First-principles data

reaction Ru(EtCp)* + O* → Ru(cyclo[C(CHCH3)CHCHCHCH])* + OH* on Ru(10-11)
functional: harmonic transition-state theory on RPBE//rev-vdW-DF2
remark: an adsorbate's ring lies on the surface, and has nearly left its metal; the barrier may be too low, as DFT didn't follow the whole path
log10 of the reverse reaction rate per site in s⁻¹ at unit coverages and 300 °C: 8.0

the reaction HF* → F* + H* on Rh(111) precovered with 11.9 F per nm², 1.01 nm² cell
functional: harmonic transition-state theory on optB88-vdW//rev-vdW-DF2
remark: the same calculation in rev-vdW-DF2 missed its lab check on clean surfaces' barriers; the barrier may be too high, as the path starts above the reactants' lowest state; a lower path, on which other bonds change too, may exist; only an estimate, as no saddle converged
log10 of the reverse reaction rate per site in s⁻¹ at unit coverages and 300 °C: 11.4
log10 of the reactive sticking probability at 300 °C, assuming no blocking by the layer: -19.0